formula, symmetry, case, functional, remark, result
MgIn₃, Fmmm, -, MACE-MPA-0 (machine-learned potential), doubtful, highest zone-centre vibration of the computed cell 164.3 cm⁻¹
SrRhSi₆, P4/mmm, -, HSE12s, -, calculated band gap 0.00 eV
MgAl2O4, Cmcm, +1% uniaxial strain along [001], GW (G₀W₀@r2SCAN), -, calculated smallest direct gap 8.205 eV
ordered GaI₀.₅Br₁.₅, Cm, -, r2SCAN+D3(BJ), -, calculated band gap 2.62 eV
YSc₄InN₆, P3m1, -, GGA-PBEsol, doubtful, mean electronic relative permittivity 10.92; mean lattice thermal conductivity at 300 K 10.48 W/(m K); lattice thermal conductivity across the c axis at 300 K 12.31 W/(m K); lattice thermal conductivity along the c axis at 300 K 6.833 W/(m K); mean lattice thermal conductivity at 300 K with a single isotope of each element 10.49 W/(m K); long-wavelength refractive index (mean over directions) 3.304
BaMg₂Au, Cmcm, -, r²SCAN, -, bulk modulus 32 GPa
BiInF₆, R3̄, -, r²SCAN, -, bulk modulus 11 GPa
BiSeO, I4/mmm, -, MACE-MPA-0 (machine-learned potential), -, formation energy -0.89 eV per atom
ordered ZrPtSe₃.₅Te₀.₅, P3m1, +1.5% [11̄00] uniaxial strain, rVV10, without LO-TO splitting, highest zone-center phonon 238 cm⁻¹
Ag₂HgGeS₂Te₂, C2, -, HSE, -, volume 27.3 Å³ per atom
FePtO3, R-3, -, GGA-PBEsol, not the ground state, formation energy -0.73 eV per atom
ordered NbNiSi₀.₂₅Ge₀.₇₅, I4mm, +0.75% [110] uniaxial strain, r²SCAN, -, volume 14.1 Å³ per atom
HfZrS3Se, Cm, -, r2SCAN+D3(BJ)-ATM, -, hole mass (harmonic mean over directions) 0.371 m_e
TaMoGe2Si2, C2/m, -, GGA-PBEsol, -, phonon-limited resistivity at 300 K 16.8 μΩ cm
Al₄GeHfO₁₀, Amm2, P = 2.5 GPa, r²SCAN, -, calculated smallest direct gap 4.855 eV
CsLiGeF₆, P312, (0001)-plane biaxial strain: -3%, HSE, -, volume 16.4 Å³ per atom